First-principles data

Sr₂CrNbO₆ (space group Fm-3m)
functional: MACE-MPA-0 (machine-learned potential)
remark: not the ground state
G_Hill: 88.77 GPa
E_VRH: 225.0 GPa
elastic modulus C11: 286.9 GPa
elastic modulus C12: 98.42 GPa
elastic modulus C44: 85.29 GPa
Voigt-Reuss-Hill Poisson ratio ν_VRH: 0.267

HfZr₆In (space group P-6m2), substitutional tantalum on the zirconium site (Ta(Zr)) (site 1 of 2), x_Ta = 16.7%
functional: DFT-LDA
electronic density of states near the Fermi level (within about 0.4 eV): 1.087 states/eV per atom

Rh₅CoAl₄ (space group P4/mmm)
functional: PET-OMat-S (machine-learned potential)
elastic modulus C44: 115.9 GPa
Voigt-Reuss-Hill Poisson ratio ν_VRH: 0.291
polycrystalline P-wave velocity: 6.173 km/s
S-wave velocity of the polycrystalline material: 3.350 km/s
θD from elastic constants: 468.4 K

Ta3Te4 (space group P63/m), (0001) surface, 8.9 Å film
functional: GGA-PBEsol
electronic density of states near the Fermi level (within about 0.2 eV): 0.707 states/eV per atom

Mg₃PtAu₂ (space group P4/mmm), (101) face, film thickness 12.1 Å
functional: r2SCAN meta-GGA
average nearest-neighbor distance ⟨dNN⟩: 2.711 Å
vertical distance between the film's topmost and bottommost nuclei: 10.94 Å
smallest interatomic separation: 2.603 Å

Ag₅Al₂ (space group R-3m), (10-11) face, film thickness 7.5 Å
functional: r2SCAN meta-GGA
remark: doubtful: the cells may differ in a second way, such as a distortion that only some of them made, so their differences needn't come from the stated change
vertical distance between the film's topmost and bottommost nuclei: 7.805 Å

TaPd (space group P4/nmm)
functional: r²SCAN+rVV10+SOC
electronic density of states near the Fermi level (within about 0.4 eV): 0.559 states/eV per atom

Ca2YAu2AgIn3 (space group Amm2), (010) surface, 6.8 Å film
functional: r²SCAN+SOC
E_vac − EF: 3.05 eV

WMo₂CrN₄ (space group P-6m2)
functional: N12
electronic density of states near the Fermi level (within about 0.4 eV): 0.569 states/eV per atom

Pb₂Ti₄O₉ClF (space group Cm)
functional: DFT-LDA
reciprocal of the direction-averaged inverse hole effective mass: 3.314 m_0

B1 ZrN, substitutional vanadium on the zirconium site, x_V = 6.25%
functional: r2SCAN meta-GGA
electronic density of states near the Fermi level (within about 0.4 eV): 0.343 states/eV per atom
M_tot per cell: 0.000 μB
maximum site-projected spin moment: 0.000 μB

MgRuIn₂ (space group Cmcm)
functional: SG4
remark: doubtful: it includes the strain energy of another functional's geometry
ΔHf: -0.05 eV atom⁻¹

Mn5Si3-type Ti₅Si₃, substitutional chromium on the titanium site (Cr(Ti)) (15-fold site), 1/20 substitution
functional: GGA-PBEsol
electronic density of states near the Fermi level (within about 0.4 eV): 0.740 states/eV per atom
spin polarization around the Fermi energy: 4.37 %
maximum site-projected spin moment: 1.523 μB

CaNi2Cu4 (space group I4/mmm), Al substituting for Ni, 1 in 8
functional: r2SCAN meta-GGA
energy of substitution: -1.25 eV

Mg2SeI2 (space group R-3m)
functional: optB88-vdW
reciprocal of the direction-averaged inverse hole effective mass: 0.580 m_0

Ba₂AuP (space group Fm-3m), (110) face, film thickness 13.8 Å
functional: MS1
remark: doubtful: it includes the strain energy of another functional's geometry
surface energy per unit area: 0.49 J m-2

Y₅PtSe₄ (space group Fmmm), substitutional sulfur on the selenium site (S(Se)) (site 1 of 2), 1/12 substitution
functional: GGA-PBEsol
electronic density of states near the Fermi level (within about 0.4 eV): 0.540 states/eV per atom

Ti₂VGe₂ (space group P4/mbm), (100) face, film thickness 13.1 Å
functional: BEEF-vdW
electronic density of states near the Fermi level (within about 0.2 eV): 0.738 states/eV per atom
spin polarization around the Fermi energy: -5.74 %
maximum site-projected spin moment: 1.478 μB

Ag₂TeS₂Se (space group Cc), substitutional bismuth on the tellurium site (Bi(Te)), 1/8 substitution
functional: PET-MAD-S 1.6 (machine-learned potential)
energy of substitution: -0.67 eV

ZrNb3CN3 (space group P3m1)
functional: HSE03
electronic density of states near the Fermi level (within about 0.4 eV): 0.335 states/eV per atom

Mn₂CuGe (space group P4/mmm)
functional: r2SCAN meta-GGA
length of lattice vector a: 3.779 Å
unit-cell parameter c: 3.692 Å

Ti₃Ta₄VC₄ (space group P3m1), substitutional hafnium on the titanium site (Hf(Ti)) (site 1 of 3), 1/12 substitution
functional: r2SCAN meta-GGA
length of lattice vector a: 3.068 Å
unit-cell parameter c: 19.56 Å
avg. dopant–NN distance (3 neighbors): 2.250 Å
atomic volume change ΔΩ/Ω0: 0.735 %

Y₅IrZn₄ (space group P4/mmm), (110) face, film thickness 4.9 Å
functional: HSE06 hybrid DFT
computed band-gap energy: 0.00 eV

Cd₃SSe₂ (space group P6₃mc), neutral interstitial cadmium (Cdᵢ), periodic cell with 48 atoms
functional: GGA-PBEsol
remark: doubtful
M_tot per cell: 0.211 μB
maximum site-projected spin moment: 0.055 μB

α-NaAlH₄, (101) face, film thickness 13.5 Å
functional: PET-OMAD-S (machine-learned potential)
surface energy per unit area: 0.26 J m-2

IrInO₄ (space group I4₁md)
functional: r2SCAN meta-GGA
length of lattice vector a: 6.588 Å
unit-cell parameter c: 6.546 Å
crystal density: 8.675 g/cc
average nearest-neighbor distance ⟨dNN⟩: 1.967 Å
smallest interatomic separation: 1.932 Å

U₂CrN₃ (space group Immm), (010) face, film thickness 3.7 Å
functional: GGA-PBEsol
total magnetic moment per atom: 1.17 μ_B/atom

ScTa2Al4 (space group I4/mmm), Hf substituting for Sc, 1 in 4
functional: r²SCAN-L
remark: doubtful: it includes the strain energy of another functional's geometry
energy of substitution: 0.20 eV

AgNi₂GaF₈ (space group Cmmm)
functional: HSE06 hybrid DFT
length of lattice vector a: 6.686 Å
length of lattice vector b: 6.863 Å
unit-cell parameter c: 6.515 Å
crystal density: 4.965 g/cc
average nearest-neighbor distance ⟨dNN⟩: 1.975 Å
smallest interatomic separation: 1.878 Å

Ti₂PdSi₂ (space group P4/mbm), neutral vacancy on the palladium sublattice (V(Pd)), periodic cell with 30 atoms
functional: DFT-LDA
electronic density of states near the Fermi level (within about 0.4 eV): 0.680 states/eV per atom

YTaN₂ (space group P6₃/mmc), substitutional lutetium on the yttrium site (Lu(Y)), 1/8 substitution
functional: SCAN+rVV10
remark: doubtful: it includes the strain energy of another functional's geometry
energy of substitution: -0.24 eV

Ba₂CoN₂ (space group C2/m), (010) face, film thickness 5.6 Å
functional: vdW-DF-cx
remark: doubtful
E_vac − EF: 0.43 eV